Computed values

- (0001)-oriented wurtzite-phase ZnO, surface-hydroxylated to 5.6 bridging OH groups/nm², Zn atom (in C2H5O3Zn; bonded to O, and to 2 O of the surface) of the adsorbed product of the step O-ZnEt* + O3 → O-Zn(OOOEt)* (earlier: ZnEt2 binds at O-H and loses Et as C2H6), at a coverage of 0.92/nm²: HSE06 ΔSCF on r²SCAN+rVV10 geometries (remark: its lab check passed, but had no case like this; the slab has an unscreened polarization field; the slab's own field lowers the top's lines by roughly 0.2 eV against the substrate's; its calibration, in a metal, may not carry over; the product may have lower forms) zinc 2p3/2 ionisation energy referred to the adsorbate-free surface's vacuum level after calibration against a single measured line 1025.10 eV
- amorphous InGaZnO4 with 6.9 OH per nm², surface Zn atom (bonded to 4 O; 2.6 Å below the adsorbate-free surface's top heavy atom) beside the adsorbed product of the step O-H* + O-HfCl3* → (O)2HfCl2* + HCl (earlier: HfCl4 binds at O-H and loses Cl as HCl), coverage 0.86 per nm²: r²SCAN ΔSCF on r²SCAN+rVV10 geometries (remark: its lab check passed, but had no case like this; one small patch, and a learned potential made the glass; the surface is metastable, as it has a lower form; its calibration, in a metal, may not carry over; the product may have lower forms) zinc 2p3/2 ionisation energy referred to the adsorbate-free surface's vacuum level after calibration against a single measured line 1026.04 eV